Calculated properties

[transition-state theory on r²SCAN+rVV10 (no better than guessing on published processes)] clean W(110) vs. amorphous SiO2 with 4.1 OH/nm², initial uptake of tetrakis(ethylmethylamido)hafnium after the inhibitor acetylacetone (enol) (100 Pa; a layer with a one-molecule gap in each cell wherever it stays), precursor at 10 Pa (remark: this method missed its lab check on sticking probabilities; first steps on ideal surfaces, not a film's selectivity; one patch of a glass that a learned potential made; the slab has a lower form; this approach missed its lab check on selectivity; uptake on SiO2 may be too high; uptake on W(110) is rough): lg of the substrate-to-substrate uptake rate ratio, W(110) divided by SiO2, T = 150 °C = -4.2, lg of the substrate-to-substrate uptake rate ratio, W(110) divided by SiO2, T = 250 °C = -5.5, lg of the substrate-to-substrate uptake rate ratio, W(110) divided by SiO2, T = 350 °C = -6.4